TaFe4Hg in F-43m, on the lattice of TaFe4Zn; HISS; magnetic moment per atom: 1.62 μ_B/atom
L12 Fe3Ga, +1.5% uniaxial strain along [111]; r²SCAN; magnetic moment per atom: 1.82 μ_B/atom
Fe5Co2Ni5 in C2/m; HSE06; magnetic moment per atom: 1.86 μ_B/atom
Fe2P2O7 in P21/c; HSE06; magnetic moment per atom: 0.73 μ_B/atom